Calculated properties

## Sc2NbC2 (R-3m)
r2SCAN meta-GGA results
3d orbital population per Sc atom (occupied states): 1.8
occupied Sc 3d band center relative to the Fermi level: -2.06 eV
4d orbital population per Nb atom (occupied states): 3.8
2p orbital population per C atom (occupied states): 3.3
occupied C 2p band center relative to the Fermi level: -3.13 eV

## HoWC2 (Pnma)
r2SCAN meta-GGA results
5d orbital population per Ho atom (occupied states): 2.1
5d orbital population per W atom (occupied states): 4.6
2p orbital population per C atom (occupied states): 3.2
occupied C 2p band center relative to the Fermi level: -3.68 eV

## Hf2CuGa2 (C2/m)
r2SCAN meta-GGA results
5d orbital population per Hf atom (occupied states): 3.0
occupied Hf 5d band center relative to the Fermi level: -2.01 eV
3d orbital population per Cu atom (occupied states): 9.6
occupied Cu 3d band center relative to the Fermi level: -3.63 eV
4s orbital population per Ga atom (occupied states): 1.1
occupied Ga 4s band center relative to the Fermi level: -7.04 eV

## GaHfSe (P4/nmm)
r2SCAN meta-GGA results
4p orbital population per Se atom (occupied states): 4.5
occupied Se 4p band center relative to the Fermi level: -4.06 eV

## ScHfGa2 (Amm2)
r2SCAN meta-GGA results
3d orbital population per Sc atom (occupied states): 1.8
occupied Sc 3d band center relative to the Fermi level: -1.42 eV
5d orbital population per Hf atom (occupied states): 3.0
occupied Hf 5d band center relative to the Fermi level: -1.71 eV
4s orbital population per Ga atom (occupied states): 1.1
occupied Ga 4s band center relative to the Fermi level: -6.59 eV

## Cs2WO4 (C2/m)
r2SCAN meta-GGA results
5p orbital population per Cs atom (occupied states): 5.9
band center ε_5p − E_VBM of occupied Cs states: -5.92 eV
5d orbital population per W atom (occupied states): 3.2
band center ε_5d − E_VBM of occupied W states: -2.76 eV
2p orbital population per O atom (occupied states): 4.9
band center ε_2p − E_VBM of occupied O states: -1.29 eV

## La2Zn3 (Fdd2)
r2SCAN meta-GGA results
5d orbital population per La atom (occupied states): 2.7
occupied La 5d band center relative to the Fermi level: -1.43 eV
4f orbital population per La atom (occupied states): 0.2
occupied La 4f band center relative to the Fermi level: -0.94 eV
3d orbital population per Zn atom (occupied states): 9.9
occupied Zn 3d band center relative to the Fermi level: -7.18 eV

## SmCuSn (P6_3/mmc)
r2SCAN meta-GGA results
5p orbital population per Sn atom (occupied states): 3.3
occupied Sn 5p band center relative to the Fermi level: -2.37 eV

## Hg2Mo2TeO9 (P21/c)
r2SCAN meta-GGA results
5d orbital population per Hg atom (occupied states): 9.9
band center ε_5d − E_VBM of occupied Hg states: -5.44 eV
4d orbital population per Mo atom (occupied states): 3.4
band center ε_4d − E_VBM of occupied Mo states: -4.76 eV
5s orbital population per Te atom (occupied states): 1.4
band center ε_5s − E_VBM of occupied Te states: -8.57 eV

## Ag2Ga (Cmc2_1)
r2SCAN meta-GGA results
4d orbital population per Ag atom (occupied states): 9.8
occupied Ag 4d band center relative to the Fermi level: -5.29 eV
4s orbital population per Ga atom (occupied states): 1.4
occupied Ga 4s band center relative to the Fermi level: -6.60 eV
4p orbital population per Ga atom (occupied states): 2.5
occupied Ga 4p band center relative to the Fermi level: -3.53 eV

## YZr2Zn3 (P4/mmm)
r2SCAN meta-GGA results
4d orbital population per Y atom (occupied states): 2.6
occupied Y 4d band center relative to the Fermi level: -1.75 eV
4d orbital population per Zr atom (occupied states): 3.5
occupied Zr 4d band center relative to the Fermi level: -1.62 eV
3d orbital population per Zn atom (occupied states): 9.9
occupied Zn 3d band center relative to the Fermi level: -7.21 eV

## C14H9Cl2N (P-1)
r2SCAN+rVV10 results
2p orbital population per C atom (occupied states): 2.8
band center ε_2p − E_VBM of occupied C states: -5.06 eV
1s orbital population per H atom (occupied states): 0.7
band center ε_1s − E_VBM of occupied H states: -5.90 eV
2p orbital population per N atom (occupied states): 3.5
band center ε_2p − E_VBM of occupied N states: -3.85 eV

## NaPbO(AsO4) (C2/c)
r2SCAN meta-GGA results
4p orbital population per As atom (occupied states): 1.2
band center ε_4p − E_VBM of occupied As states: -4.23 eV
2p orbital population per O atom (occupied states): 4.9
band center ε_2p − E_VBM of occupied O states: -1.89 eV

## Sc3TiCo2 (Cmcm)
r2SCAN meta-GGA results
3d orbital population per Sc atom (occupied states): 1.9
occupied Sc 3d band center relative to the Fermi level: -1.56 eV
3d orbital population per Ti atom (occupied states): 2.9
occupied Ti 3d band center relative to the Fermi level: -1.63 eV
3d orbital population per Co atom (occupied states): 8.0
occupied Co 3d band center relative to the Fermi level: -1.87 eV

## NaCaIrH6 (F-43m)
r2SCAN meta-GGA results
5d orbital population per Ir atom (occupied states): 8.2
band center ε_5d − E_VBM of occupied Ir states: -1.02 eV
1s orbital population per H atom (occupied states): 1.3
band center ε_1s − E_VBM of occupied H states: -2.12 eV

## Zn2InGaO5 (P63/mmc)
r2SCAN meta-GGA results
3d orbital population per Zn atom (occupied states): 9.9
band center ε_3d − E_VBM of occupied Zn states: -4.07 eV
5s orbital population per In atom (occupied states): 0.6
band center ε_5s − E_VBM of occupied In states: -4.69 eV
5p orbital population per In atom (occupied states): 0.7
band center ε_5p − E_VBM of occupied In states: -3.08 eV

## Sc2NiGe3 (Cm)
r2SCAN meta-GGA results
4p orbital population per Ge atom (occupied states): 3.0
occupied Ge 4p band center relative to the Fermi level: -3.55 eV

## C26H16N2S2 (P-1)
r2SCAN+rVV10 results
2p orbital population per C atom (occupied states): 2.7
band center ε_2p − E_VBM of occupied C states: -5.48 eV
1s orbital population per H atom (occupied states): 0.7
band center ε_1s − E_VBM of occupied H states: -6.62 eV
2p orbital population per N atom (occupied states): 3.5
band center ε_2p − E_VBM of occupied N states: -4.13 eV

## Na6CoBr6Cl2 (R-3m)
r2SCAN+U+rVV10 results
3d orbital population per Co atom (occupied states): 7.3
band center ε_3d − E_VBM of occupied Co states: -3.15 eV
4p orbital population per Br atom (occupied states): 5.7
band center ε_4p − E_VBM of occupied Br states: -1.37 eV
3p orbital population per Cl atom (occupied states): 5.8
band center ε_3p − E_VBM of occupied Cl states: -1.49 eV

## Ta3Mo13 (Amm2)
r2SCAN meta-GGA results
5d orbital population per Ta atom (occupied states): 3.9
occupied Ta 5d band center relative to the Fermi level: -2.50 eV
4d orbital population per Mo atom (occupied states): 5.2
occupied Mo 4d band center relative to the Fermi level: -2.71 eV

## C8H16N2O8S2 (P-1)
r2SCAN+rVV10 results
2p orbital population per C atom (occupied states): 2.3
band center ε_2p − E_VBM of occupied C states: -5.80 eV
1s orbital population per H atom (occupied states): 0.6
band center ε_1s − E_VBM of occupied H states: -6.57 eV
2p orbital population per O atom (occupied states): 4.7
band center ε_2p − E_VBM of occupied O states: -3.79 eV

## Mg3PdZn2 (Cmmm)
r2SCAN meta-GGA results
4d orbital population per Pd atom (occupied states): 9.7
occupied Pd 4d band center relative to the Fermi level: -3.31 eV
3d orbital population per Zn atom (occupied states): 10
occupied Zn 3d band center relative to the Fermi level: -7.71 eV

## Ba2Ti3Nb4O18 (P21/c)
r2SCAN meta-GGA results
2p orbital population per O atom (occupied states): 4.9
band center ε_2p − E_VBM of occupied O states: -2.01 eV

## Sc3RuAl3Sn2 (P-62m)
r2SCAN meta-GGA results
5s orbital population per Sn atom (occupied states): 1.3
occupied Sn 5s band center relative to the Fermi level: -8.11 eV
5p orbital population per Sn atom (occupied states): 3.2
occupied Sn 5p band center relative to the Fermi level: -2.92 eV

## LaAu2GaAl (P4/nmm)
r2SCAN meta-GGA results
5d orbital population per La atom (occupied states): 2.2
occupied La 5d band center relative to the Fermi level: -2.37 eV
4f orbital population per La atom (occupied states): 0.2
occupied La 4f band center relative to the Fermi level: -1.98 eV
5d orbital population per Au atom (occupied states): 9.5
occupied Au 5d band center relative to the Fermi level: -5.29 eV

## W2Ni3Ir4 (C2/m)
r2SCAN meta-GGA results
5d orbital population per W atom (occupied states): 4.9
occupied W 5d band center relative to the Fermi level: -3.64 eV
3d orbital population per Ni atom (occupied states): 8.8
occupied Ni 3d band center relative to the Fermi level: -1.95 eV
5d orbital population per Ir atom (occupied states): 7.9
occupied Ir 5d band center relative to the Fermi level: -3.73 eV

## Ce8CN3Cl4 (R-3m)
r2SCAN meta-GGA results
2p orbital population per N atom (occupied states): 3.8
occupied N 2p band center relative to the Fermi level: -3.56 eV
3p orbital population per Cl atom (occupied states): 5.3
occupied Cl 3p band center relative to the Fermi level: -6.81 eV

## Ca3Y5 (P4/mmm)
r2SCAN meta-GGA results
4d orbital population per Y atom (occupied states): 2.1
occupied Y 4d band center relative to the Fermi level: -0.92 eV

## Fr2PbBi2 (C2/m)
r2SCAN+rVV10 results
6p orbital population per Bi atom (occupied states): 3.7
occupied Bi 6p band center relative to the Fermi level: -1.86 eV

## Sc6Mg5Bi (Cmmm)
r2SCAN meta-GGA results
3d orbital population per Sc atom (occupied states): 2.1
occupied Sc 3d band center relative to the Fermi level: -1.07 eV
6s orbital population per Bi atom (occupied states): 1.7
occupied Bi 6s band center relative to the Fermi level: -11.71 eV
6p orbital population per Bi atom (occupied states): 4.1
occupied Bi 6p band center relative to the Fermi level: -3.42 eV

## C9H12Cl2N4 (P-1)
r2SCAN+rVV10 results
3p orbital population per Cl atom (occupied states): 5.4
band center ε_3p − E_VBM of occupied Cl states: -1.70 eV

## Ni5Pt7 (C2)
r2SCAN meta-GGA results
3d orbital population per Ni atom (occupied states): 8.7
occupied Ni 3d band center relative to the Fermi level: -2.16 eV
5d orbital population per Pt atom (occupied states): 9.0
occupied Pt 5d band center relative to the Fermi level: -3.71 eV